Simulation summary

orthorhombic MgAl$_2$ZrO$_6$ (Pmma), Pmma ordered phase, 33% dissimilar pairs
functional: DFT (PBEsol)
energy relative to the Imm2 ordering: 26.59 meV/atom